Computed values

bixbyite In2O3, silicon dopant on an indium site paired with an oxygen self-interstitial, charge 0, spin 1/2, on the In site with 6 O at a mean 2.19 Å, about C1 symmetry, nucleus: In with 6 O at 2.07 to 2.28 Å, 2.07 Å from the atom with the most spin by PBEsol on HSE06 geometries (remark: this charge is never the stable one) => quadrupolar coupling constant CQ of ¹¹⁵In 157 MHz, local spin population from Voronoi analysis -0.004 electrons